{"compound": "tetragonal (P42/nmc) ZrO2 with Ga on 12.5% of the cation sites and compensating vacancies on 3.12% of the O sites", "system": "stress-free, one quasi-random Zr28Ga4O62 cell", "method": "PBEsol", "remark": "not checked against measurements; the tetragonal cell is distorted, and is tetragonal only on average", "shortest edge of the pseudocubic cell [Å]": 5.052, "middle edge of the pseudocubic cell [Å]": 5.095, "longest edge of the pseudocubic cell [Å]": 5.136}
{"compound": "β-Si3N4(0001) with NH2 and NH coverages of 6.0 and 6.0 nm⁻²", "system": "etch step (*N)2SiF2 + HF(g) + iPrOH(g) → (*N)SiF3 + *NH + CH3(CH(CH3)(OH))(g) (HF breaking the Si-N back bond, with iPrOH as the proton's relay; once the site has reacted with 1 HF; the site also has a dative bond to *NH2), 1.50 nm² cell", "method": "rev-vdW-DF2//r2SCAN+rVV10", "remark": "not checked against measurements; other bonds change too", "reaction energy (from the separated reactants to the separated products, at the best site found) [eV]": -1.27}
{"compound": "model native oxide of W: a-WO3, 4.1 OH nm⁻²", "system": "reaction O-[C3H9Si]* + MoCl5 → O-MoCl4* + [C3H9Si]Cl at a full inhibitor layer of (dimethylamino)trimethylsilane (bound by SiMe3(NMe2) + H* → SiC3H9* + C2H7N; 2.7 per nm²), 1.46 nm² cell, gas at 10 Pa", "method": "transition-state theory on rev-vdW-DF2//r2SCAN+rVV10", "remark": "not checked against measurements; a surface atom is drawn up, over an unknown barrier; an unconfirmed saddle; one patch of a glass that a learned potential made; with estimated vibrations", "log10 of the rate constant of the reaction from the adsorbed state in s⁻¹ (400 °C)": -5.3}
{"compound": "wurtzite ZnO with Ti on 4.17% of the cation sites and compensating vacancies on 4.17% of the cation sites", "system": "stress-free, one quasi-random Zn44Ti2O48 cell, single domain", "method": "PBEsol", "remark": "the same calculation in r2SCAN+rVV10 missed its lab check", "piezoelectric constant d33 [pm/V]": 13.7, "piezoelectric constant d31 [pm/V]": -6.7, "piezoelectric constant d15 [pm/V]": -13.1, "piezoelectric constant d33,f of a clamped film (along c) [pm/V]": 6.94}
{"compound": "an isolated pair of neutral P and Xe atoms", "system": "lowest electronic state found, relative to the separate atoms", "method": "scalar-relativistic Hartree-Fock", "remark": "not checked against measurements", "interaction energy (1.2 Å apart) [eV]": 80.64, "interaction energy (1.3 Å apart) [eV]": 56.83, "interaction energy (1.4 Å apart) [eV]": 39.81, "interaction energy (1.5 Å apart) [eV]": 27.84, "interaction energy (1.6 Å apart) [eV]": 19.56, "interaction energy (1.8 Å apart) [eV]": 10.03}
{"compound": "thermal ALD of Mo3Si on Si-terminated Mo3Si(110) using MoCl4 and then SiH2I2", "system": "doses: 10 Pa for 2 s then 100 Pa for 10 s, with 5 s purges", "method": "a mean-field microkinetic model on r2SCAN+rVV10//rev-vdW-DF2 (worse than guessing on published processes)", "remark": "this model missed its lab check; some by-products' volatility is assumed; self-limited growth, off the film's composition", "net Mo growth per cycle (100 °C) [atoms/nm²]": 0.26, "net Si growth per cycle (100 °C) [atoms/nm²]": 0.53, "net Mo growth per cycle (200 °C) [atoms/nm²]": 9.6, "net Si growth per cycle (200 °C) [atoms/nm²]": 19}
{"compound": "magnesium oxide", "system": "B atom occupying a Mg lattice site (BMg), in the growth that favours it most, with chemical potentials relative to the elements of -0.12 eV for B and -1.41 eV for Mg", "method": "r2SCAN with HSE06 band edges", "remark": "not checked against measurements", "formation energy with Fermi level at valence band top (charge +1) [eV]": -0.95, "formation energy with Fermi level at valence band top (charge 0) [eV]": 4.57, "formation energy with Fermi level at valence band top (charge -1) [eV]": 10.85, "formation energy with Fermi level in mid gap [eV]": 2.32}
{"compound": "fluorinated monoclinic HfO2(-111), with 18.3 F per nm²", "system": "surface Hf atom (bonded to 3 O and 4 F, and to Cl of the adsorbate; 1.8 Å below the adsorbate-free surface's top heavy atom) beside intact adsorbed HfCl4, coverage 0.76 per nm²", "method": "r2SCAN ΔSCF on r2SCAN+rVV10 geometries", "remark": "its lab check passed, but had no case like this; the surface is metastable, as it has a lower form; partly dissociated, with a bond stretched by over 18%; a bond of the surface opens; less sure, as electrons probably drifted into a level that the hole pulls down; less sure for a transition metal in a compound", "core-level Hf 4f7/2 binding-energy shift (relative to the substrate's own line) [eV]": 0.96, "final-state (screening) part of the Hf 4f7/2 shift (relative to the substrate's own line) [eV]": 0.11}